DFT results

[MACE-MPA-0 (machine-learned potential)] Cd2MnNiO4 [P3m1], 1 + 1 superlattice (remark: not the ground state): bulk modulus K = 92 GPa
[MACE-MPA-0 (machine-learned potential)] TaYSiGe [Pmc2₁], 1 + 1 superlattice: bulk modulus K = 136 GPa
[EAM (force field)] MoTaZr [Cmmm], 1 + 1 superlattice: bulk modulus K = 182 GPa
[PET-OMat-S (machine-learned potential)] HfZrNbN3 [P3m1]: bulk modulus K = 255 GPa
[MEAM (force field)] CoFe₂Ni [P-6m2]: bulk modulus K = 194 GPa
[MACE-MPA-0 (machine-learned potential)] SnGaTi₄ [P-6m2], 1 + 1 superlattice: bulk modulus K = 135 GPa
[PET-OMat-S (machine-learned potential)] Pd₂Ni₂SiGe₃ [Pm], 1 + 1 superlattice: bulk modulus K = 130 GPa
[MACE-MPA-0 (machine-learned potential)] GaAlCO [P3m1], 3 + 3 superlattice: bulk modulus K = 126 GPa
[GGA-PBEsol] LaScAl2O6 [P4/mmm], 1 + 1 superlattice: bulk modulus K = 212 GPa
[EAM (force field)] W₂Ta₂TiZr [Pmma], 1 + 1 superlattice: bulk modulus K = 185 GPa
[EAM (force field)] PtNiFe₂ [Pmmm]: bulk modulus K = 167 GPa
[PET-OMAD-S (machine-learned potential)] IrPd [P4/mmm], 1 + 1 superlattice: bulk modulus K = 276 GPa
[PET-MAD-S 1.6 (machine-learned potential)] ordered InP₀.₅Sb₀.₅ [P-4m2]: bulk modulus K = 52 GPa
[SevenNet-l3i5 (machine-learned potential)] VTiGe₂Si₂ [P2], 2 + 2 superlattice: bulk modulus K = 141 GPa
[GGA-PBE] Mo₄Nb₂WNi [P4/nmm], 2 + 2 superlattice: bulk modulus K = 227 GPa
[PET-OMat-S (machine-learned potential)] In4P2SbAs [P-4m2], 1 + 1 superlattice: bulk modulus K = 48 GPa